First-principles data

[MACE-MPA-0 (machine-learned potential)] Sr3GeO (Imma): lowest zone-centre optic mode frequency (negative when imaginary) = 18.38 cm-1
[MACE-MPA-0 (machine-learned potential)] cubic perovskite strontium ferrate(IV), [001] axis strained uniaxially by +1.5%: lowest zone-centre optic mode frequency (negative when imaginary) = 124.5 cm-1
[LDA] cubic KCaCoH6 (F-43m, No. 216): lowest zone-centre optic mode frequency (negative when imaginary) = 158.4 cm-1, average electronic part of the relative permittivity = 4.053, orientationally averaged refractive index in the long-wavelength limit = 2.013, signed birefringence (nε − nω) = 0.000
[r²SCAN] trigonal Co5Pd (P-3m1, No. 164), at 10 GPa: lowest zone-centre optic mode frequency (negative when imaginary) = 72.90 cm-1
[r2SCAN+D3(BJ)-ATM] monoclinic CaZn3Te4 (Pm, No. 6): lowest zone-centre optic mode frequency (negative when imaginary) = 17.81 cm-1, average electronic part of the relative permittivity = 6.799, orientationally averaged refractive index in the long-wavelength limit = 2.607
[r²SCAN] cubic NbIrCoAl (F-43m, No. 216): lowest zone-centre optic mode frequency (negative when imaginary) = 175.3 cm-1
[r²SCAN] tetragonal Ti2CO (P4/mmm, No. 123): lowest zone-centre optic mode frequency (negative when imaginary) = 246.9 cm-1
[GGA-PBEsol] trigonal RbLaPbF6 (P3, No. 143): lowest zone-centre optic mode frequency (negative when imaginary) = 24.65 cm-1, average electronic part of the relative permittivity = 2.962, orientationally averaged refractive index in the long-wavelength limit = 1.721, signed birefringence (nε − nω) = 0.031
[r²SCAN] rhombohedral Ga2AlAs2Sb5 (R3m, No. 160): lowest zone-centre optic mode frequency (negative when imaginary) = 36.38 cm-1
[rev-vdW-DF2] trigonal ordered InSe0.5S0.5 (P3m1, No. 156): lowest zone-centre optic mode frequency (negative when imaginary) = 25.36 cm-1
[HSE] tetragonal ZrAgGa2 (P4/mmm, No. 123), at 6 GPa: lowest zone-centre optic mode frequency (negative when imaginary) = 103.2 cm-1
[SevenNet-0 (machine-learned potential)] WAgNi4 (F-43m): lowest zone-centre optic mode frequency (negative when imaginary) = 46.33 cm-1
[r²SCAN] monoclinic Y2C3N6 (C2/m, No. 12), biaxial ε∥ = -3%, (001) plane: lowest zone-centre optic mode frequency (negative when imaginary) = 117.5 cm-1
[HSE] monoclinic ordered Cd0.5Hg0.25Zn0.25Se (Cm, No. 8), biaxial ε∥ = -0.8%, (001) plane: lowest zone-centre optic mode frequency (negative when imaginary) = 28.09 cm-1
[GGA-PBEsol] hexagonal barium oxide (P6_3mc, No. 186): lowest zone-centre optic mode frequency (negative when imaginary) = 40.54 cm-1, average electronic part of the relative permittivity = 3.981, orientationally averaged refractive index in the long-wavelength limit = 1.995, signed birefringence (nε − nω) = 0.050 [lab value: BaO (Fm-3m): electronic permittivity 4 (square of refractive index); BaO (cubic, Fm-3m): refractive index 1.9841 (single crystal, at 589 nm, 298 K)]
[GGA-PBEsol] hexagonal Ti6AuTe2 (P-62m, No. 189): lowest zone-centre optic mode frequency (negative when imaginary) = 75.27 cm-1, 300 K lattice-scattering resistivity in the basal plane = 241.7 μΩ-cm, 300 K lattice-scattering resistivity along c = 25.01 μΩ-cm, e-ph coupling constant = 0.278, electron MFP at 300 K = 3.934 nm